DFT results

Task: estimate the RPBE//rev-vdW-DF2 result for the elementary step IrF$_{4}$* + * → IrF$_{3}$* + F* on Ir(100) (remark: this method puts whole depositions too far uphill).
Answer: reaction energy E$_{rxn}$, non-interacting separate adsorbates -0.85 eV

Q: What does r²SCAN+rVV10 give for the reaction O-InEt2* + H2O → O-InEt(OH)* + C2H6 (co-reactant's ligand exchange; following O-H* + InEt3 → O-InEt2* + C2H6; the grafted In is bonded to one O and one OH of the surface) on α-cristobalite SiO2(101) with 4.9 single silanols per nm² (1.63 nm² cell) (remark: not checked against measurements)?
A: The net energy change from isolated reactants to isolated products is -0.40 eV, the reaction energy ΔE at the best site sampled, with reactants and products at infinite separation is -0.95 eV, the energy of the adsorbed products relative to the separated reactants, prior to desorption is -0.73 eV and the ΔE for desorption of the volatile product is 0.33 eV.

Q: What does r²SCAN+rVV10//rev-vdW-DF2 give for the elementary reaction AlH2(Cp)* → AlH(Cp)* + H* at the Al/Ru-terminated (110) face of RuAl (remark: this method puts whole depositions too far uphill; an adsorbate's ring lies on the surface, and has nearly left its metal; the slab's lower magnetic state isn't used)?
A: The reaction energy E$_{rxn}$, non-interacting separate adsorbates is 0.08 eV.

Task: estimate the RPBE//rev-vdW-DF2 result for the reaction Al(CH3CH(CH2)CH3)(hfac)* → Al(hfac)* + CH3CH(CH2)CH3* on Al/Cu-terminated θ-CuAl2(101) (hfac: hexafluoroacetylacetonate) (remark: this method puts whole depositions too far uphill).
Answer: reaction energy E$_{rxn}$, non-interacting separate adsorbates 0.33 eV

Task: estimate the optB88-vdW//rev-vdW-DF2 result for the reaction CCHCHCHC* → CCHCHCC* + H* on Al-terminated D023-ZrAl$_{3}$(110) (remark: not checked against measurements).
Answer: reaction energy E$_{rxn}$, non-interacting separate adsorbates 0.20 eV

Task: estimate the rev-vdW-DF2 result for the reaction CH3CH2I* → C2H5* + I* on Ru(0001) precovered with 9.8 CO per nm² (1.02 nm² cell) (remark: not checked against measurements).
Answer: reaction energy E$_{rxn}$, non-interacting separate adsorbates -0.73 eV

Task: estimate the RPBE//rev-vdW-DF2 result for the reaction HCOOH* → HCO* + OH* on Rh(111) precovered with 2.5 Me-amd per nm² (1.57 nm² cell, Me-amd: N,N'-dimethylacetamidinate) (remark: not checked against measurements).
Answer: reaction energy E$_{rxn}$, non-interacting separate adsorbates 0.51 eV

Task: estimate the HSE06-D3(BJ)//r²SCAN+rVV10 with a ωB97M-V cluster correction result for the etch step (*Ge)2(*SiF)SiF + F(g) → (*Ge)(*SiF)SiF2 + *Ge• (F• breaking the Si-Ge back bond, from the Si side; Ge in place of two of the site's Si neighbours) on mono-F-terminated Si(100)-(2×1) (one F bonded to each dimer atom) (cell area 1.18 nm²) (remark: not checked against measurements; its electronic state is in doubt).
Answer: ΔE$_{rxn}$ (separated reactants → product) -3.79 eV